| formula | symmetry | system | theory | result |
|---|---|---|---|---|
| LiMnSeTe | Cm | uniaxial [100] strain of +3%, laterally clamped | DFT (PBE) | DOS within ~0.4 eV of E_F 0.219 states/eV per atom; largest local magnetic moment (spin contribution) 4.347 μ_B |
| HfTiS4 | Cmmm | +3% isotropic strain within the (001) plane | DFT (PBE) | longest Ti–X distance (X = first-shell neighbor) 2.607 angstrom; ε_⊥ (normal to the (001) plane) -2.015 % |
| Ir6TaGeSi | P-6 | - | PW91 | average volume per atom 14.9 Å^3/atom |
| InGaAl2P4 | P-42m | uniaxial [001] strain of -3.6% | PET-OMAD-S (machine-learned potential) | average volume per atom 21.3 Å^3/atom |